{"formula": "single H2S molecule on a free-standing h-BN monolayer with a pore formed by removing one six-membered ring and passivating each of the 6 edge atoms with one H", "case": "at the transition state for permeation", "xc": "r2SCAN+rVV10", "opening enlargement, mean lateral displacement of the nearest H atoms away from the guest [angstrom]": 0.12, "opening enlargement, mean lateral displacement of the nearest B atoms away from the guest [angstrom]": 0.06}
{"formula": "one Ne atom on free-standing monolayer 1H-MoS2 with one Mo vacancy", "case": "in-pore energy minimum", "xc": "r2SCAN+rVV10", "pore dilation (average lateral displacement of the closest sheet atoms away from the guest species) [angstrom]": 0.19}